{"formula": "GeSi₉", "sg": "R3m", "case": "-2.25% biaxial strain in the (0001) plane", "xc": "DFT (PBE)", "elastic strain energy [meV per atom]": 14.05, "average of the two in-plane principal stresses (tension taken as positive) [GPa]": -4.995}
{"formula": "Li₃Fe₃Se₄", "sg": "Cm", "case": "-3% biaxial strain in the (001) plane", "xc": "SevenNet-l3i5 (machine-learned potential)", "remark": "doubtful: it relaxed to a cell whose proportions differ from the given one's by over 8%", "elastic strain energy [meV per atom]": 7.315, "average of the two in-plane principal stresses (tension taken as positive) [GPa]": -1.957}
{"formula": "Nb₂Ti₃C₂N₃", "sg": "R3m", "case": "+2.25% biaxial strain in the (0001) plane, other dimensions held", "xc": "MACE-MPA-0 (machine-learned potential)", "elastic strain energy [meV per atom]": 20.84, "average of the two in-plane principal stresses (tension taken as positive) [GPa]": 13.49}
{"formula": "AlScO₃", "sg": "R3c", "case": "-1.2% uniaxial strain along [0001]", "xc": "DFT (PBEsol)", "elastic strain energy [meV per atom]": 1.075, "uniaxial normal stress (compression negative) [GPa]": -2.584}
{"formula": "Bi₆TeSe₅", "sg": "P3m1", "case": "+2% biaxial strain in the (0001) plane, other dimensions held", "xc": "GFN1-xTB (tight binding)", "elastic strain energy [meV per atom]": 8.484, "average of the two in-plane principal stresses (tension taken as positive) [GPa]": 2.270}
{"formula": "Ga₃In₄PAs₆", "sg": "R3m", "case": "-1.5% uniaxial strain along [0001]", "xc": "DFT (PBEsol)", "elastic strain energy [meV per atom]": 1.897, "uniaxial normal stress (compression negative) [GPa]": -1.554}
{"formula": "rhombohedral TiBaO₃", "case": "-1.5% biaxial strain in the (0001) plane", "xc": "DFT (PBE)", "elastic strain energy [meV per atom]": 5.942, "average of the two in-plane principal stresses (tension taken as positive) [GPa]": -4.548}
{"formula": "Na₄SSe", "sg": "P4/mmm", "case": "+2% biaxial strain in the (001) plane, other dimensions held", "xc": "DFT-LDA", "elastic strain energy [meV per atom]": 4.123, "average of the two in-plane principal stresses (tension taken as positive) [GPa]": 1.345}
{"formula": "Ag₂AuIrLu₄", "sg": "R-3m", "case": "-2.4% uniaxial strain along [0001]", "xc": "MACE-MPA-0 (machine-learned potential)", "elastic strain energy [meV per atom]": 4.459, "uniaxial normal stress (compression negative) [GPa]": -2.828}
{"formula": "Al₃Ga₃NAs₅", "sg": "Pmm2", "case": "-1.6% biaxial strain in the (001) plane", "xc": "MACE-MPA-0 (machine-learned potential)", "elastic strain energy [meV per atom]": 2.883, "average of the two in-plane principal stresses (tension taken as positive) [GPa]": -1.373}
{"formula": "PbAu₂PSb", "sg": "Amm2", "case": "+4.5% biaxial strain in the (001) plane, other dimensions held", "xc": "SevenNet-l3i5 (machine-learned potential)", "elastic strain energy [meV per atom]": 22.05, "average of the two in-plane principal stresses (tension taken as positive) [GPa]": 2.446}
{"formula": "Sr₂AsH", "sg": "P4/mmm", "case": "-2% biaxial strain in the (001) plane", "xc": "DFT (PBE)", "elastic strain energy [meV per atom]": 7.342, "average of the two in-plane principal stresses (tension taken as positive) [GPa]": -2.238}
{"formula": "InYAl2N4", "sg": "P-42m", "case": "+1.5% biaxial strain in the (110) plane", "xc": "PET-OMAD-S (machine-learned potential)", "elastic strain energy [meV per atom]": 5.214, "average of the two in-plane principal stresses (tension taken as positive) [GPa]": 4.168}
{"formula": "InZn₂Sc₃O₈", "sg": "Cm", "case": "+1% biaxial strain in the (010) plane", "xc": "MACE-MPA-0 (machine-learned potential)", "elastic strain energy [meV per atom]": 1.577, "average of the two in-plane principal stresses (tension taken as positive) [GPa]": 1.972}
{"formula": "SnTiC2", "sg": "R-3m", "case": "-3.6% biaxial strain in the (0001) plane, other dimensions held", "xc": "PET-OMat-S (machine-learned potential)", "elastic strain energy [meV per atom]": 45.24, "average of the two in-plane principal stresses (tension taken as positive) [GPa]": -18.62}
{"formula": "MoSSe", "case": "sheet, +1.2% biaxial strain in its plane", "xc": "DFT (PBEsol)", "elastic strain energy [meV per atom]": 3.853, "average in-plane stress σ_2D (+ tensile, − compressive) [N/m]": 1.824}